Calculated properties

r²SCAN+rVV10 shifted to the HSE06 gap predicts that K3BrF2 (space group Immm) has an index of refraction along a at a wavelength of 589 nm of 1.52, a refractive index at 589 nm for light polarized along b of 1.52 and a nc(589 nm) of 1.51.
r²SCAN+rVV10 shifted to the HSE06 gap predicts that HfCe2Sr3P6 (space group C2/m, No. 12) has a RI at 589 nm (vibration direction 6° from a) of 3.92, a refractive index at 589 nm for light polarized along b of 3.83 and a n(589 nm) nearly ⊥ ab of 3.14.